According to DFT-r2SCAN, ZnCu2SiTe3S (space group Cm) has a phonon thermal conductivity κph in the direction where it is highest, from the Boltzmann equation with r2SCAN at 300 K of 6.40 W/(m·K).